First-principles data

* BaAg2Ta2O7 (space group I4/mmm): r2SCAN elastic constant (C11) 323 GPa, elastic constant (C12) 121 GPa, elastic constant (C13) 101 GPa, elastic constant (C33) 196 GPa, elastic constant (C44) 39.5 GPa, elastic constant (C66) 82.8 GPa
* Zr5Zn4Ga (space group P4/mmm): r2SCAN elastic constant (C11) 126 GPa, elastic constant (C12) 108 GPa, elastic constant (C13) 108 GPa, elastic constant (C33) 127 GPa, elastic constant (C44) 72.2 GPa, elastic constant (C66) 70.3 GPa